Computed values

r²SCAN run on BaMgZn2 (R3m) finished: cell volume per atom = 27 Å3/atom